Ge$_{2}$Sn in Imma, #74 by vdW-DF3-opt2 (remark: doubtful: it includes the strain energy of another functional's geometry) => E$_{form}$ 0.05 eV/atom
Ga$_{3}$Ge$_{2}$NiSc$_{3}$ in P$\bar{6}$2m, #189, (10$\bar{1}$0) face, 5.7 Å film by SevenNet-0 (machine-learned potential) => specific surface energy 1.05 J/m^2
ordered Rb$_{0.5}$Li$_{0.5}$HCl$_{2}$ in I222, #23 by PBEsol+D3 => K$_{0}$ 17 GPa
In2MnZr2Se6 in C2/m, (010) surface, 11.3 Å film by HSE06 => electron affinity (EA) 4.34 eV
Ac$_{2}$Cu$_{2}$O$_{5}$ in C2/m, #12 by MACE-MPA-0 (machine-learned potential) => polycrystalline shear modulus in the Voigt-Reuss-Hill approximation 44.50 GPa, E$_{VRH}$ 117.0 GPa, Poisson's ratio ν$_{H}$ in the Hill approximation 0.315, polycrystalline longitudinal sound velocity 4.591 km/s, speed of sound (shear waves, polycrystal) 2.386 km/s, elastic Debye temperature θ$_{D}$ 318.1 K
Ge$_{3}$Nb$_{5}$Ti in R3, #146 by PBEsol => near-Fermi-level density of states (DOS, window half-width ≈ 0.4 eV) 0.604 states/eV per atom
AlLa$_{3}$S$_{7}$V in P6$_{3}$, #173, neutral vacancy on the La sublattice (v$_{La}$), 24-atom cell by PBE0 (remark: not the ground state) => computed maximum bandgap in the neighbourhood of the Fermi energy 1.631 eV, computed E$_{gap}$ (HOMO-LUMO) 1.631 eV, M$_{tot}$ per cell 3 μ_B, maximum local spin moment 1.758 μ_B
L12 MnPd3 in Pm-3m, neutral Pd-on-Mn antisite, 32-atom cell by MVS (remark: doubtful) => spin polarisation of the electronic states near the Fermi level -27.39 %, M$_{tot}$ per cell 37.03 μ_B
AlAu$_{2}$Zr in Fm$\bar{3}$m, #225, Zr-site Ti (Ti$_{Zr}$), 1 in 8 by TM (remark: doubtful: it includes the strain energy of another functional's geometry) => energy of substitution 0.38 eV
YGaAl2N4 in Pm, neutral N vacancy (next to 1 Al, 2 Ga and 1 Y), 32-atom cell by rMGGAC => M$_{tot}$ per cell 1 μ_B, maximum local spin moment 0.151 μ_B
Al$_{3}$LaPt$_{2}$ in P6/mmm, #191, neutral Pt-on-Al antisite defect (Pt$_{Al}$), 36-atom cell, from the pure elements by PBEsol => formation energy E$_{f}$ -0.36 eV
C$_{4}$Ta$_{7}$W in Pm, #6, Ta-site Mo (Mo$_{Ta}$) (site 5 of 7), 1 in 14 by PET-OMAD-S (machine-learned potential) => energy of substitution 0.74 eV
AgPt$_{2}$Zn$_{2}$ in P4/mbm, #127, (100) face, 11.0 Å film by r2SCAN => near-Fermi-level density of states (DOS, window half-width ≈ 0.2 eV) 0.239 states/eV per atom
ordered CdS$_{0.25}$Te$_{0.75}$ in Pmm2, #25, Te-site Bi (Bi$_{Te}$) (site 2 of 2), 1 in 12 by HSE06 (remark: doubtful: it includes the strain energy of another functional's geometry) => energy of substitution 2.46 eV
BiIn$_{2}$Te in Cmcm, #63, (001) face, 9.2 Å film by PET-OMat-S (machine-learned potential) => specific surface energy 0.18 J/m^2
AcTlSe2 in R-3m, (10-10) surface, 13.0 Å film by PBEsol => specific surface energy 0.58 J/m^2